Q: What does r2SCAN ΔSCF on HSE06 geometries give for a Hf atom (bonded to 7 O at 2.04 to 2.23 Å; 6.3 Å into the orthorhombic HfO2 from the interface) in a stack of (100)-oriented orthorhombic HfO2 on amorphous SiO2 (remark: atoms' shifts narrowly missed their lab check; one small model of the interface; the frozen core made Hf's shifts 21% too large in test molecules)?
A: The core-level Hf 4f binding-energy shift (relative to the mean line inside the orthorhombic HfO2) is -0.01 eV.